Computed values

| Compound | Case | Theory | Remark | C-H bond length (charge state -1) [Å] | Harmonic C-H stretch wavenumber (charge state -1) [cm-1] | Anharmonic C-H stretch wavenumber (charge state -1) [cm-1] | Harmonic C-D stretch wavenumber (charge state -1) [cm-1] | Anharmonic C-D stretch wavenumber (charge state -1) [cm-1] |
|---|---|---|---|---|---|---|---|---|
| Si vacancy with added 2 H near the interface of SiO2 on the polar faces of 4H-SiC | 0.7 Å into the 4H-SiC from its (0001) silicon-face interface with SiO2 (interface 1) | r2SCAN | one site in one model; this method missed its lab check | 1.094 | 3046 | 2919 | 2236 | 2168 |